## C10H10CaO8S2 in P-1, triclinic
r2SCAN+rVV10 results
hole density-of-states effective mass: 6.7 m₀
Nv at 300 K: 4.4e+20 cm⁻³
valence-band separation Ev1 − Ev2: 0.08 eV

## PaNdSe4 in C2/m, monoclinic
r2SCAN+rVV10 results
hole density-of-states effective mass: 0.68 m₀
Nv at 300 K: 1.4e+19 cm⁻³
valence-band separation Ev1 − Ev2: 0.65 eV

## SnZrS3 in P2_1/m, monoclinic
r2SCAN+rVV10 results
hole density-of-states effective mass: 0.74 m₀
Nv at 300 K: 1.6e+19 cm⁻³
valence-band separation Ev1 − Ev2: 0.63 eV

## Cd3Cu2Br8 in C2/m, monoclinic
r2SCAN+rVV10 results
hole density-of-states effective mass: 4.4 m₀
Nv at 300 K: 2.4e+20 cm⁻³
valence-band separation Ev1 − Ev2: 0.03 eV

## Ni2MgCl6 in C2/m, monoclinic
r2SCAN+U+rVV10 results
hole density-of-states effective mass: 5.4 m₀
Nv at 300 K: 3.1e+20 cm⁻³
energy offset ΔE to the next same-spin valence band: 0.03 eV

## InLiCl4 in C2/m, monoclinic
r2SCAN+rVV10 results
hole density-of-states effective mass: 9.6 m₀
Nv at 300 K: 7.4e+20 cm⁻³
valence-band separation Ev1 − Ev2: 0.09 eV

## C4H2CuN2O2 in C2/c
r2SCAN+rVV10 results
hole density-of-states effective mass: 13 m₀
Nv at 300 K: 1.2e+21 cm⁻³
energy offset ΔE to the next same-spin valence band: 0.00 eV

## CuC5N2H5I in P-1, triclinic
r2SCAN+rVV10 results
hole density-of-states effective mass: 4.2 m₀
Nv at 300 K: 2.1e+20 cm⁻³
valence-band separation Ev1 − Ev2: 0.16 eV